DFT results

At the G0W0@r2SCAN, with the vacuum from r2SCAN level, the (110) surface plane of zinc orthosilicate (Zn₂SiO₄) in I4̄2d (atoms: as cut) shows an E_vac − E_VBM at the G0W0 level of 10.22 eV and a G0W0 electron affinity of 4.54 eV.

At the band alignment in G0W0 (on r2SCAN's bands) level, the (100) CdAlSbTe surface in Pmn2₁ (against: water) shows an E_vac − E_VBM at the G0W0 level of 5.96 eV, a G0W0 electron affinity of 4.03 eV, a conduction-band margin for H₂ generation at pH 7 from one-shot GW of 0.00 eV, an OER overpotential χ(O₂) supplied by the G₀W₀ valence band edge at pH 7 of 0.71 eV and a lesser of the hydrogen and oxygen evolution margins in neutral water from single-shot GW of 0.00 eV.

At the band alignment in G0W0 (on r2SCAN's bands) level, the (0001) surface of SbSiTe3 in R-3 shows an E_vac − E_VBM at the G0W0 level of 5.13 eV and a G0W0 electron affinity of 4.29 eV.

According to band alignment in G0W0 (on r2SCAN's bands), the (111) surface plane of caesium aluminate (CsAlO₂) in Fd3̄m (remark: from the mean of two faces 1.7 eV apart; about 0.7 eV less on a face of like energy) has an E_vac − E_VBM at the G0W0 level of 6.29 eV and an electron affinity χ of the lowest-energy surface from G_0W_0 of -1.20 eV.

According to band alignment in G0W0 (on r2SCAN's bands), the (100) SrSnO₂ surface in Pmmn (atoms: as cut) has an E_vac − E_VBM at the G0W0 level of 5.44 eV and a G0W0 electron affinity of 3.01 eV.

At the band alignment in G0W0 (on r2SCAN's bands) level, the (001) Bi₂OS₂ surface in P4/nmm shows an E_vac − E_VBM at the G0W0 level of 6.04 eV and a G0W0 electron affinity of 4.68 eV.

At the band alignment in G0W0 (on r2SCAN's bands) level, the (101̄4) surface plane of smithsonite (zinc(II) carbonate) shows an E_vac − E_VBM at the G0W0 level of 9.08 eV and a G0W0 electron affinity of 2.10 eV.

According to band alignment in G0W0 (on r2SCAN's bands), the (100) surface of Al2SbAs in P-4m2 has an E_vac − E_VBM at the G0W0 level of 5.87 eV and an electron affinity χ of the lowest-energy surface from G_0W_0 of 4.25 eV.